Computed values

## Ba2NdInS5 [Cmc21]
r2SCAN+rVV10 results
electron occupation of the 3p subshell per sulfur atom: 5.0
sulfur 3p band centre (filled states only, valence band top at zero): -1.41 eV

## LaYSn [I4/mmm]
r2SCAN meta-GGA results
electron occupation of the 5s subshell per tin atom: 1.4
Sn 5s-band center vs. EF (occupied states): -7.16 eV
electron occupation of the 5p subshell per tin atom: 3.2
Sn 5p-band center vs. EF (occupied states): -1.77 eV

## Ca2Rh5Sn4 [Fmmm]
r2SCAN meta-GGA results
electron occupation of the 4d subshell per rhodium atom: 8.6
Rh 4d-band center vs. EF (occupied states): -2.29 eV
electron occupation of the 5s subshell per tin atom: 1.4
Sn 5s-band center vs. EF (occupied states): -7.98 eV
electron occupation of the 5p subshell per tin atom: 2.7
Sn 5p-band center vs. EF (occupied states): -3.33 eV

## Rh2ZnAl [P4/mmm]
r2SCAN meta-GGA results
electron occupation of the 4d subshell per rhodium atom: 8.6
Rh 4d-band center vs. EF (occupied states): -2.47 eV
electron occupation of the 3d subshell per zinc atom: 10
Zn 3d-band center vs. EF (occupied states): -6.94 eV
electron occupation of the 3p subshell per aluminum atom: 2.1
Al 3p-band center vs. EF (occupied states): -4.04 eV

## Au5SiSb [P4/mmm]
r2SCAN meta-GGA results
electron occupation of the 5d subshell per gold atom: 9.7
Au 5d-band center vs. EF (occupied states): -4.88 eV
electron occupation of the 3p subshell per silicon atom: 3.1
Si 3p-band center vs. EF (occupied states): -4.90 eV
electron occupation of the 5s subshell per antimony atom: 1.9
Sb 5s-band center vs. EF (occupied states): -9.27 eV

## CsCr5Te8 [C2/m]
r2SCAN+rVV10 results
electron occupation of the 5p subshell per cesium atom: 6.0
Cs 5p-band center vs. EF (occupied states): -9.37 eV
electron occupation of the 3d subshell per chromium atom: 4.9
Cr 3d-band center vs. EF (occupied states): -2.37 eV
electron occupation of the 5s subshell per tellurium atom: 1.8
Te 5s-band center vs. EF (occupied states): -11.35 eV

## Ag2AuSbTe4 [P2/m]
r2SCAN+rVV10 results
electron occupation of the 4d subshell per silver atom: 9.8
Ag 4d-band center vs. EF (occupied states): -4.62 eV
electron occupation of the 5d subshell per gold atom: 9.7
Au 5d-band center vs. EF (occupied states): -4.23 eV
electron occupation of the 5s subshell per antimony atom: 1.9
Sb 5s-band center vs. EF (occupied states): -9.17 eV

## TiVMoIr [F-43m]
r2SCAN meta-GGA results
electron occupation of the 3d subshell per titanium atom: 2.8
Ti 3d-band center vs. EF (occupied states): -2.63 eV
electron occupation of the 3d subshell per vanadium atom: 3.8
V 3d-band center vs. EF (occupied states): -2.47 eV
electron occupation of the 4d subshell per molybdenum atom: 5.5
Mo 4d-band center vs. EF (occupied states): -2.38 eV